Simulation summary

Within r2SCAN+rVV10, diplatinum silicide (112) deposited on silver aluminate (10-10) (remark: this method failed a lab check: work of separation) is found to have a work of separation W_sep of 1.23 J/m2.
Within r2SCAN+rVV10, Fm-3m Al(100) on P63/m AcCl3(10-11) (remark: this method failed a lab check: work of separation) is found to have a work of separation W_sep of 0.19 J/m2.
Within r2SCAN+rVV10, a niobium(110)/molybdite-structured molybdenum trioxide (100) stack (remark: this method failed its lab check) is found to have a work of separation W_sep of 3.42 J/m2, an interfacial work of adhesion (bounded above by 2γ of the metal) of 3.42 J/m2 and a wetting angle θ of 68 deg.
YGe(010) deposited on NbAu2(11-20) was studied in r2SCAN+rVV10, where its work of separation W_sep equals 2.98 J/m2, its minimum atom–atom distance between film and substrate equals 2.51 Å and its ΔΦ (YGe relative to NbAu2) equals -0.79 eV.